First-principles data

| compound | symmetry | case | theory | remark | result |
|---|---|---|---|---|---|
| non-polar orthorhombic (Pbcn) Hf0.5Zr0.5O2 with Ce on 6.25% of the cation sites | - | clamped to the polar phase's (001) plane at -2% biaxial strain, in its own lowest orientation, one quasi-random Hf15Zr15Ce2O64 cell | r²SCAN+rVV10 | not checked against measurements | shortest cell edge in the pseudocubic setting 4.965 Å; middle pseudocubic lattice parameter 5.165 Å; pseudocubic long-axis length 5.707 Å |
| gaseous HfF4(PMe3)⁻ | - | doublet, anion of: tetrafluoro(trimethylphosphine)hafnium | ωB97X-D3(BJ) | the ion is at best metastable | ZPE correction 3.294 eV |
| methylated amorphous SiO2 (a model of SiOCH), with 2.8 Si-CH3 and 1.4 OH per nm² | - | reaction O-H* + Si(nBu)(OH)3 → O-Si(nBu)(OH)2* + H2O (Si(nBu)(OH)3 = butyltrihydroxysilane), 1.45 nm² cell | optB88-vdW//r²SCAN+rVV10 | not checked against measurements; one patch of a glass that a learned potential made; the slab may have a lower form | reaction energy from the separated reactants to the adsorbed products -0.91 eV; reaction energy between isolated reactants and isolated products -0.62 eV; annealed-surface reaction energy, separated reactants to separated products -0.74 eV; E_des of the gaseous product 0.29 eV |
| the aqueous conversion of [Zn(C2H3O2)(H2O)5]⁺ (octahedral, singlet, ligand bound by 1 carboxyl O) to [Zn(C2H3O2)(H2O)4]⁺ (octahedral, singlet, ligand bound by 2 carboxyl O) | - | balanced by liquid water; ligand, in any protonation state: acetate | r²SCAN-D4/SMD//B3LYP-D4 with no outer waters | not checked against measurements | standard free energy change ΔG° at 25 °C 6.1 kJ/mol |
| Cu | Fm-3m | Mg-N pair (Mg on Cu's site and interstitial N), 108-site supercell, 3.05 Å apart, sharing 3 host neighbours, N beside 6 Cu | RPBE on rescaled r²SCAN geometries | not checked against measurements | E_bind (> 0 attractive, < 0 repulsive) 0.088 eV |
| gas-phase reaction Ga(NMe2)2(OiPr) → Ga(NMe2)2 + OiPr | - | - | r²SCAN-D4//PBE0-D3(BJ) | not checked against measurements | BDE at 298 K 351.9 kJ/mol |
| C | Fd-3m | vacancy of C, charge -1, spin 3/2, about Td symmetry, nucleus: C with 3 C at 1.50 Å, with the most spin, mean of 4 alike | hybrid DFT (HSE06) | - | smallest-magnitude principal value of the ¹³C hyperfine tensor 73.6 MHz; intermediate-magnitude principal value of the ¹³C hyperfine tensor 73.6 MHz; A(¹³C) principal value (largest in magnitude) 136 MHz; part of the ¹³C hyperfine constant a_iso due to core-electron spin polarization -23.3 MHz |
| Cl-doped amorphous In-Zn-O (one Cl_O, In:Zn = 1:3) | - | - | HISS | a learned potential made the glass; not checked against measurements; some sites trap no further electrons; some of its traps are shallow in r2SCAN, and may ionise in a larger cell | standard deviation of the (+1/-1) charge transition level over sites 0.41 eV |